First-principles data

Compound  Case  Theory  Remark  d(In–O) between the attacked and leaving atoms [Å]  Distance between the attacked In and the O of the molecule [Å]  Separation of the migrating hydrogen from the molecule-derived oxygen [Å]  Interatomic distance between the departing O and the migrating H [Å]
amorphous phase of In2O3  reaction In-O + CH3OH → In-OCH3 + H-O of one molecule with one In-O bond, reaction product at a typical 2.16 Å bond, attacked In 6-fold coordinated by O, leaving O bound to 4 In at 100°, 110° and 127° to the bond  r2SCAN+rVV10  a learned potential made the glass; other bonds change too; the molecule falls apart with no barrier  3.20  2.24  3.11  1.01